Calculated properties

## La3Ni2Ge7 (Cmmm)
DFT (r2SCAN) results
width of the photon-energy range with hyperbolic dispersion: 0.00 eV
average interband dielectric loss factor ε″ over the 800–2500 nm band: 42